| compound | system | functional | remark | result |
|---|---|---|---|---|
| β-Si3N4(0001) with 6.0 OH/nm² and 6.0 NH/nm² | reaction O-H* + RuO4 → O-RuO3(OH)*, supercell area 1.50 nm², p_gas = 10 Pa | transition-state theory on HSE06-D3(BJ)//r2SCAN+rVV10 | r2SCAN+rVV10 missed its lab check on sticking probabilities; its electronic state is in doubt; the slab has a lower form | Arrhenius activation energy at 250 °C, relative to the adsorbed state 1.46 eV; lg(k/s⁻¹) for the reaction starting from the adsorbed state, 250 °C -1.8; log10 kr (reverse reaction, kr in s⁻¹) at 250 °C 10.5; log10 of the gross forward rate per site in s⁻¹ at 250 °C, not corrected for the reverse reaction -9.2 |
| amorphous HfO2 with 6.7 OH per nm² | reaction O-H* + MoCl5 → O-MoCl4* + HCl at a full inhibitor layer of bis(dimethylamino)dimethylsilane (bound by SiMe2(NMe2)2 + H* → SiC4H12N* + C2H7N; 1.7 per nm²), 1.19 nm² cell, gas at 10 Pa | transition-state theory on rev-vdW-DF2//r2SCAN+rVV10 | not checked against measurements; from a constrained structure, not a true saddle; one patch of a glass that a learned potential made; with estimated vibrations | Arrhenius activation energy at 400 °C, relative to the adsorbed state 0.26 eV; lg(k/s⁻¹) for the reaction starting from the adsorbed state, 400 °C 8.7; log10 of the reactive uptake coefficient at 400 °C -4.5 |
| a-Al2O3 (7.2 OH/nm²) | reaction MoCl5 → MoCl4* + Cl* at a full inhibitor layer of iodoethane (bound by EtI + H* → C2H5* + HI; 4.5 per nm²), less one molecule per cell,, supercell area 1.11 nm², p_gas = 10 Pa | transition-state theory on optB88-vdW//r2SCAN+rVV10 | not checked against measurements; a higher saddle may lie on the way; an unconfirmed saddle; one patch of a glass that a learned potential made; the slab has a lower form; with estimated vibrations | Arrhenius activation energy at 400 °C, relative to the adsorbed state 0.49 eV; lg(k/s⁻¹) for the reaction starting from the adsorbed state, 400 °C 8.4; log10 of the gross forward rate per site in s⁻¹ at 400 °C, not corrected for the reverse reaction 1.4 |
| a-SiO2 (4.1 OH/nm²) | reaction O-H* + AlMe2(OiPr) → O-AlMe2* + iPrOH (AlMe2(OiPr) = isopropoxodimethylaluminium) at a full inhibitor layer of acetic acid (bound by AcOH + OH* → C2H3O2* + H2O; 3.4 per nm²), supercell area 1.45 nm², p_gas = 10 Pa | transition-state theory on HSE06-D3(BJ)//r2SCAN+rVV10 | not checked against measurements; one patch of a glass that a learned potential made; the slab has a lower form; with estimated vibrations | Arrhenius activation energy at 250 °C, relative to the adsorbed state 1.00 eV; lg(k/s⁻¹) for the reaction starting from the adsorbed state, 250 °C 3.4; log10 kr (reverse reaction, kr in s⁻¹) at 250 °C 5.7; log10 of the reactive uptake coefficient at 250 °C -4.1 |
| bare W(110) | reaction [C4H10O3Si]H* + MoCl5 → [C4H10O3Si]MoCl4* + HCl at a full inhibitor layer of butyltrihydroxysilane (bound by Si(nBu)(OH)3 → SiC4H11O3* + ½ H2; 5.4 per nm²), less one molecule per cell,, 1.48 nm² cell, gas at 10 Pa | transition-state theory on optB88-vdW//r2SCAN+rVV10 | not checked against measurements; an unconfirmed saddle; each molecule is taken to wait as the bound ion; the adsorbed precursor is ionized, so this holds only at about one per cell; the reference layer relaxed to a lower form; with estimated vibrations | Arrhenius activation energy at 400 °C, relative to the adsorbed state 1.25 eV; lg(k/s⁻¹) for the reaction starting from the adsorbed state, 400 °C 2.0 |
| clean Ru(0001) | reaction Ru(dmbd)(CO)3 → C9H9O3Ru* + H* (by C-H scission; Ru(dmbd)(CO)3 = tricarbonyl(2,3-dimethylbutadiene)ruthenium) at a full inhibitor layer of bis(dimethylamino)dimethylsilane (bound by SiMe2(NMe2)2 → SiC6H17N2* + ½ H2; 1.9 per nm²), supercell area 1.57 nm², p_gas = 10 Pa | transition-state theory on optB88-vdW//r2SCAN+rVV10 | not checked against measurements; an unconfirmed saddle; the inhibitors move aside, over an unknown barrier; with estimated vibrations | Arrhenius activation energy at 250 °C, relative to the adsorbed state 1.34 eV; lg(k/s⁻¹) for the reaction starting from the adsorbed state, 250 °C -1.2; log10 kr (reverse reaction, kr in s⁻¹) at 250 °C 6.1; log10 of the reactive uptake coefficient at 250 °C -14.1 |
| clean (100) surface of TiN | reaction MoCl5 → MoCl4* + Cl* at a full inhibitor layer of 1-hexyne (bound by BuCCH → C6H9* + ½ H2; 5.6 per nm²), supercell area 1.78 nm², p_gas = 10 Pa | transition-state theory on optB88-vdW//r2SCAN+rVV10 | not checked against measurements; from a constrained structure, not a true saddle; the adsorbed precursor is ionized, so this holds only at about one per cell; the inhibitors move aside, over an unknown barrier; the rate leaves out the wait in a deeper state, so may be far too fast; the top may be a constrained point on the way into the layer; with estimated vibrations | Arrhenius activation energy at 400 °C, relative to the adsorbed state 1.16 eV; lg(k/s⁻¹) for the reaction starting from the adsorbed state, 400 °C 3.5 |
| clean Cu(111) | reaction [C5HF6O2]* + Ru(tmm)(CO)3 → [C5HF6O2]Ru(tmm)(CO)2* + CO (Ru(tmm)(CO)3 = tricarbonyl(trimethylenemethane)ruthenium) at a full inhibitor layer of hexafluoroacetylacetone (enol) (bound by Hhfac → C5HO2F6* + ½ H2; 2.7 per nm²), supercell area 1.48 nm², p_gas = 10 Pa | transition-state theory on rev-vdW-DF2//r2SCAN+rVV10 | not checked against measurements; an unconfirmed saddle; with estimated vibrations | Arrhenius activation energy at 250 °C, relative to the adsorbed state 2.23 eV; lg(k/s⁻¹) for the reaction starting from the adsorbed state, 250 °C -8.5; log10 kr (reverse reaction, kr in s⁻¹) at 250 °C 8.3; log10 of the reactive uptake coefficient at 250 °C -24.1 |